{"formula": "titanium at the Σ9 (114)[1-10] symmetric tilt grain boundary in bcc tungsten", "case": "one solute atom per 0.85 nm²", "xc": "PBEsol", "remark": "the same calculation in r2SCAN missed its lab check", "solute binding energy at the most stable site relative to a substitutional site in bulk W, negative if bound [eV]": -0.37}